Calculated properties

When Mn2VO4 in #1 is calculated with r2SCAN+U, the CBM effective mass is 24.00 m₀.
We ran r²SCAN on RaF4 in R-3m and found that its CBM effective mass is 3.00 m₀.
We ran r²SCAN on AgRhS2 in #11 and found that its CBM effective mass is 0.32 m₀.
When Bi(SO4)F in #62 is calculated with r²SCAN, the CBM effective mass is 1.30 m₀.
When C9H11NO3S in #11 is calculated with r2SCAN+rVV10, the CBM effective mass is 9.40 m₀.
We ran r2SCAN+U+rVV10 on KNa2MnBr6 in #1 and found that its CBM effective mass is 9.90 m₀.
When Cs3HF2 in #139 is calculated with r2SCAN+rVV10, the CBM effective mass is 0.66 m₀.
When Mg2PdO4 in #65 is calculated with r²SCAN, the CBM effective mass is 0.99 m₀.
When Ba2AgO2Br in #166 is calculated with r2SCAN+rVV10, the CBM effective mass is 1.10 m₀.
When Li8Nb2O9 in #2 is calculated with r²SCAN, the CBM effective mass is 1.70 m₀.
We ran r²SCAN on KZn4Sb3O12 in R3 and found that its CBM effective mass is 0.30 m₀.
We ran r²SCAN on Cd2GeP4 in #62 and found that its CBM effective mass is 0.40 m₀.
We ran r²SCAN on BaPd(NO2)4·H2O in #14 and found that its CBM effective mass is 9.20 m₀.
We ran r²SCAN on ilmenite-type ZnTiO3 in #148 and found that its CBM effective mass is 3.70 m₀.
When SnTaNbO6 in #8 is calculated with r²SCAN, the CBM effective mass is 1.20 m₀.
We ran r²SCAN on Ag3PO4 in #31 and found that its CBM effective mass is 0.49 m₀.